First-principles data

crystal	space group	case	functional	result
sodium beryllium arsenide NaBeAs	P-6m2	-	r2SCAN	minimum optical phonon frequency ω_min at the Γ point (imaginary modes negative) 127.4 cm^-1
Co2PtNiAlSi	I212121	-1% biaxial strain in the (100) plane	AM05	density of states within about 0.4 eV of the Fermi energy 0.997 states/eV per atom
delafossite CuAlO2	R-3m	+1% (10-10) biaxial strain	HISS	theoretical smallest valence-to-conduction band gap at the same k-point 4.676 eV
vacancy-ordered double perovskite Cs2PbCl6	-	lattice parameters set to Cs2GeCl6 values	HSE06	theoretical smallest valence-to-conduction band gap at the same k-point 2.733 eV